DFT results

crystal	case	method	remark	change in the ideal tensile strength from the clean boundary's [%]
fcc Cu Σ9 (221)/[1-10] symmetric tilt GB with Te substituted for Cu	one Te atom per 0.39 nm² of GB area, tension normal to the GB at 0 K, lateral lattice parameters fixed, 80-site bicrystal, minimum width 5.1 Å, GB spacing 12 Å	GGA-PBEsol	not checked against measurements; the boundary with Te gave way in part first, so it may depend much on the loading steps	-33.6
Σ7 (321)[-111] symmetric tilt boundary in fcc Au doped substitutionally with Bi	one Bi atom per 0.32 nm² of GB area, tension normal to the GB at 0 K, lateral lattice parameters fixed, 44-site bicrystal, minimum width 5.1 Å, GB spacing 12 Å	r²SCAN	not checked against measurements; the boundary with Bi rearranged before its highest stress	-33.6